First-principles data

Within SevenNet-l3i5 (machine-learned potential), Ni2Pd2In5Bi [P3m1] is found to have a V/N of 20.4 A^3/atom.